r2SCAN+rVV10 run on wurtzite AlN with Ca on 16.7% of the cation sites and Ti on 16.7% of the cation sites, (0001) film at -3% biaxial strain, one quasi-random Al32Ca8Ti8N48 cell, uniform polarization reversal through the layered hexagonal structure (remark: not checked against measurements) finished: ferroelectric switching energy barrier = 555.3 meV per formula unit, energy of the switched state relative to the initial state, with the dopant sites unchanged = -6.5 meV per formula unit, Psp (half the switching charge along c) = 134.2 μC/cm²
r²SCAN run on polar orthorhombic (Pca21) ZrO2 with Y on 12.5% of the cation sites and W on 6.25% of the cation sites, stress-free, one quasi-random Zr26Y4W2O64 cell, uniform polarization reversal with the polar and spacer layers swapping roles (remark: not checked against measurements) finished: ferroelectric switching energy barrier = 16.3 meV per formula unit, energy of the switched state relative to the initial state, with the dopant sites unchanged = 0.9 meV per formula unit, Psp (half the switching charge along c) = 45.2 μC/cm²
PBEsol run on polar orthorhombic (Pca21) HfO2 with Sc on 9.38% of the cation sites and P on 9.38% of the cation sites, stress-free, one quasi-random Hf26Sc3P3O64 cell, uniform polarization reversal with oxygen crossing the cation planes, through Pbcm (remark: not checked against measurements) finished: ferroelectric switching energy barrier = 152.1 meV per formula unit, energy of the switched state relative to the initial state, with the dopant sites unchanged = 3.2 meV per formula unit, Psp (half the switching charge along c) = 75.5 μC/cm²
PBEsol run on polar orthorhombic (Pca21) ZrO2 with Ba on 3.12% of the cation sites and Nb on 6.25% of the cation sites, stress-free, one quasi-random Zr29Nb2BaO64 cell, uniform polarization reversal through the tetragonal structure (remark: not checked against measurements) finished: ferroelectric switching energy barrier = 38.9 meV per formula unit, energy of the switched state relative to the initial state, with the dopant sites unchanged = -6.0 meV per formula unit, Psp (half the switching charge along c) = 54.2 μC/cm²
r²SCAN run on polar orthorhombic (Pca21) HfO2 with Al on 6.25% of the cation sites and Ta on 6.25% of the cation sites, (001) film at 0% biaxial strain, one quasi-random Hf28Al2Ta2O64 cell, uniform polarization reversal with the polar and spacer layers swapping roles (remark: not checked against measurements) finished: ferroelectric switching energy barrier = 34.5 meV per formula unit, energy of the switched state relative to the initial state, with the dopant sites unchanged = 9.1 meV per formula unit, Psp (half the switching charge along c) = 45.9 μC/cm²
LDA run on wurtzite Al0.67Sc0.33N with Y on 16.7% of the cation sites, (0001) film at 0% biaxial strain, one quasi-random Al24Sc16Y8N48 cell, uniform polarization reversal through the layered hexagonal structure (remark: not checked against measurements) finished: ferroelectric switching energy barrier = 123.7 meV per formula unit, energy of the switched state relative to the initial state, with the dopant sites unchanged = 0.2 meV per formula unit
r²SCAN run on Ba/Ta co-substituted Pca2₁ ZrO₂ (Ba on 6.25% of cation sites, Ta on 12.5% of cation sites), stress-free, one quasi-random Zr26Ta4Ba2O64 cell, uniform polarization reversal with the polar and spacer layers swapping roles (remark: not checked against measurements) finished: ferroelectric switching energy barrier = 30.9 meV per formula unit, energy of the switched state relative to the initial state, with the dopant sites unchanged = -11.7 meV per formula unit, Psp (half the switching charge along c) = 45.8 μC/cm²
PBEsol run on Ti-doped polar orthorhombic ZrO₂ (Pca2₁) with Ti on 12.5% of cation sites, (111) film at +2% biaxial strain, one quasi-random Zr28Ti4O64 cell, uniform polarization reversal with the polar and spacer layers swapping roles (remark: not checked against measurements; the polar phase is strongly distorted) finished: ferroelectric switching energy barrier = 14.9 meV per formula unit, energy of the switched state relative to the initial state, with the dopant sites unchanged = -1.8 meV per formula unit, Psp (half the switching charge along c) = 38.5 μC/cm²
HSE06 on r2SCAN+rVV10 geometries run on Sn-doped polar orthorhombic HfO₂ (Pca2₁) with Sn on 6.25% of cation sites, (001) film at -2% biaxial strain, one quasi-random Hf30Sn2O64 cell, lowest unconstrained path found for polarization reversal in 32 formula units (remark: not checked against measurements; the path passes a structure below both polar states) finished: ferroelectric switching energy barrier = 35.6 meV per formula unit
r²SCAN run on polar orthorhombic (Pca21) ZrO2 with S on 1.56% of the anion sites, stress-free, Zr32O63S cell, uniform polarization reversal with oxygen crossing the cation planes, through Pbcm (remark: not checked against measurements) finished: ferroelectric switching energy barrier = 124.1 meV per formula unit, energy of the switched state relative to the initial state, with the dopant sites unchanged = 0.1 meV per formula unit, Psp (half the switching charge along c) = 64.7 μC/cm²
LDA run on wurtzite ZnO with Cd on 8.33% of the cation sites, (0001) film at +3% biaxial strain, one quasi-random Zn44Cd4O48 cell, uniform polarization reversal through the layered hexagonal structure (remark: not checked against measurements) finished: ferroelectric switching energy barrier = 120.9 meV per formula unit, energy of the switched state relative to the initial state, with the dopant sites unchanged = 0.0 meV per formula unit, Psp (half the switching charge along c) = 72.5 μC/cm²
PBEsol run on wurtzite-type AlN with zinc substituted on 16.7% and titanium on 16.7% of the cation sites, (0001) film at +1% biaxial strain, one quasi-random Al32Zn8Ti8N48 cell, uniform polarization reversal through the layered hexagonal structure (remark: not checked against measurements) finished: ferroelectric switching energy barrier = 228.5 meV per formula unit, energy of the switched state relative to the initial state, with the dopant sites unchanged = -2.4 meV per formula unit, Psp (half the switching charge along c) = 122.7 μC/cm²